Simulation summary

Calculations on KMgSbBr5Cl (space group P1) with OFR2 yield a mixing energy relative to KMgSbCl6 and KMgSbBr6 in the P312 structure of -0.462 meV per atom.